First-principles data

crystal; symmetry; system; method; remark; total energy with respect to the Cmc21-ordered phase [meV per atom]
NaSnBr3; P1; Cm order with 14% unlike pairs; LDA; doubtful: it includes the strain energy of another functional's geometry; -24.69